r2SCAN run on Ta2W5Ni2 [#139] finished: formation energy = -0.12 eV/atom